LaYAuZn(110) surface (No. 99), 7.7 Å slab by HSE06 → calculated VBM–CBM gap 0.00 eV